Simulation summary

## Fe2In (P-3m1)
RPA@PBEsol results
remark: doubtful: it includes the strain energy of another functional's geometry
ΔE_f: 0.10 eV atom⁻¹

## Pb2SnHg2Se5 (I4mm)
PET-OMat-S (machine-learned potential) results
ΔE_f: -0.31 eV atom⁻¹

## Sn2BO3Br (P321, no. 150)
AM05 results
ΔE_f: -1.57 eV atom⁻¹

## Rb3NbO8 (I-42m, no. 121)
DFT-PBEsol results
ΔE_f: -1.46 eV atom⁻¹